* BaZn2Si2O7 in Cmcm: r2SCAN conduction-band effective mass 0.42 m_e
* Pb2Zn5S4Se3 in R3m: HSE06 calculated direct band gap 1.732 eV
* Ti4CoAu8Al3 in P4/mmm, at a pressure of 8 GPa: r2SCAN volume 15.6 Å³/atom
* cadmium diarsenide in I4_122, +0.8% equibiaxial strain in (100): r2SCAN E(ε) − E(0) 0.492 meV atom⁻¹, average in-plane normal stress (+ tensile, − compressive) 0.449 GPa
* Pd2NiPtGe2 in P-4m2: MACE-MPA-0 (machine-learned potential) volume 15.0 Å³/atom
* Zr3Ir2PdGaAl2 in Amm2: LDA volume 16.7 Å³/atom
* Ti3Co2Cu2 in I4/mmm, at a pressure of 3 GPa: PBEsol volume 12.6 Å³/atom
* V2RuPt3Si4 in P-4m2, at a pressure of 15 GPa: r2SCAN unit-cell parameter a 3.733 angstrom, unit-cell parameter c 10.29 angstrom, density ρ 10.43 g/cm³, mean nearest-neighbour distance 2.394 angstrom, ⟨dNN⟩ (V site, 12-fold coordination) 2.877 angstrom